Formula; Symmetry; Case; Method; Remark; Result
2H-Se₂W; -; Cu_W; r2SCAN+rVV10 with HSE06 band edges; "less sure for a partly filled d or f shell; a charge may not be stable; this method missed its lab check"; "(+/0) charge transition level above the VBM 0.07 eV; donor ionization energy (+/0) 1.44 eV"
Sn-substituted 3C-SiC (F-43m, 1.56% of the C sublattice, dopant concentration 7.6×10²⁰ cm⁻³); -; neutral dopants arranged periodically, fixed undoped r2SCAN cell, without spin-orbit interaction; HSE06 on r2SCAN geometries; not checked against measurements; "ΔE_V on doping (host-core aligned) -0.138 eV; unfolded spectral weight of the valence band maximum 83 %; fraction of the valence band edge state on tin 1.4 %; host-core-aligned shift of the conduction band minimum (CBM) with doping -0.022 eV; conduction-band-edge spectral weight after doping 97 %; Sn contribution to the conduction band minimum 2.0 %"
OH⁻-mediated Ge–Si bond scission in the SiGe model cluster GeH(SiH₃)F-SiH₃ in water; -; 3 additional explicit H₂O, etchant at 1 mol L⁻¹, associative reaction path; ωB97M-V/SMD//B3LYP-D4; "this method missed its lab check; rough, as its top isn't a saddle; a lower path may exist; ωB97M-V's barriers for Ge and SiGe are far above those from measured etch rates"; "in vacuo electronic energy contribution to the free energy of activation at 25 °C 217.6 kJ/mol; implicit solvation contribution to the free energy barrier at 25 °C -58.2 kJ/mol; zero-point vibrational energy (ZPVE) contribution to the Gibbs energy of activation at 25 °C -6.5 kJ/mol; thermal enthalpy term ΔH‡_therm of the Gibbs energy of activation at 25 °C -2.0 kJ/mol; entropic barrier −TΔS‡ at 25 °C 2.6 kJ/mol"
Fe; Im-3m, no. 229; cleavage on the (100) plane, interlayer spacing 1.39 Å at the cleavage plane; PBEsol; not checked against measurements; "relaxed work of separation W_sep in the 1×1 surface cell (both surfaces combined) 6.19 J m⁻²; unrelaxed work of separation (both surfaces combined) 6.21 J m⁻²; peak tensile stress in unrelaxed cleavage 41.1 GPa; crack opening at the maximum of the traction–separation curve 0.6 Å; rigid decohesion energy per bond crossing the cleavage plane 0.50 eV"
butanal adsorbed on dried amorphous SiO2, with strained, exposed Si and 1.4 free OH per nm²; -; molecular adsorbate, areal density 0.69 nm⁻²; r2SCAN+rVV10; "one small patch, and a learned potential made the glass; the surface is metastable, as it has a lower form; at best metastable, as a reacted form is lower in r2SCAN+rVV10"; "shortest bond length between an O atom of the adsorbate and an Si atom of the surface 1.84 Å; largest C-C bond length change, adsorbed minus free molecule 0.041 Å; maximum adsorption-induced C–O bond length change 0.034 Å; maximum adsorption-induced C–H bond length change -0.017 Å"
gaseous C2F5Br; -; name: bromopentafluoroethane; ωB97M-V//ωB97X-D3(BJ); -; "Br-centred 4p character of the orbital holding the additional electron in the structurally relaxed anion 62 %; C-centred 2p character of the orbital holding the additional electron in the structurally relaxed anion 19 %; C-centred 2s character of the orbital holding the additional electron in the structurally relaxed anion 7 %; F-centred 2p character of the orbital holding the additional electron in the structurally relaxed anion 7 %; added-electron orbital character not attributable to occupied free-atom shells (geometry-optimized anion) 4 %; r_rms of the extra electron's orbital in the relaxed anion 1.9 Å"
process CH₃C(O)OOH + SiHF(GeH₃)₂ → CH₃COOH + SiHF(GeH₃)(OGeH₃) in the aqueous phase; -; undissociated solutes at 1 mol L⁻¹ in pure water, no explicit solvent molecules; DLPNO-CCSD(T)/CBS//B3LYP-D4 plus ωB97M-V/SMD solvation; checked against only a few measurements; G(products) − G(reactants) at 25 °C -464.1 kJ/mol
Rh_ads on Si-terminated B20-RhSi(111); -; non-reconstructed surface, lowest-γ termination; PBEsol; "the same calculation in r2SCAN missed its lab check on pure metals' adatoms; this ideal face wouldn't be stable in equilibrium"; migration barrier 2.22 eV
Mo(OAc)₂ + rearranged OAc⁺ + 2e⁻ channel in the electron ionization of gas-phase Mo(OAc)₃; -; -; B2GP-PLYP-D3(BJ)//ωB97X-D3(BJ); not checked against measurements; thermodynamic threshold energy at 0 K 11.79 eV
Ge; Fd-3m, no. 227; stretched along [221], otherwise unconstrained; r²SCAN; -; Young's modulus E in the linear elastic regime 144 GPa
Al(C₂H₅)₃Cl* → Al(C₂H₅)₃* + Cl* on the Al-terminated θ-CuAl₂(001) surface; -; -; r2SCAN+rVV10//rev-vdW-DF2; "the same calculation in rev-vdW-DF2 missed its lab check; the saddle is mainly another motion than the bond's breaking"; energy barrier for the surface reaction from the adsorbed initial state 0.36 eV
a-HfO₂ (6.7 OH/nm²); -; "surface Hf atom (bonded to 6 O, and to N of the adsorbate; 3.2 Å below the adsorbate-free surface's top heavy atom) beside intact adsorbed BuNH2, adsorbed at an areal density of 0.84/nm²"; HSE06 ΔSCF on r2SCAN+rVV10 geometries; "its lab check passed, but had no case like this; one small patch, and a learned potential made the glass; its calibration, in a metal, may not carry over; less sure for a transition metal in a compound"; Hf 4f7/2 binding energy (referenced to the vacuum level of the adsorbate-free surface, calibrated to one measured line) 20.72 eV